Co4GaAl3 [Pmmm], neutral Co vacancy (next to 4 Al and 4 Ga), 32-atom cell by AM05 -> average DOS within approximately ±0.4 eV of the Fermi level 0.463 states/eV per atom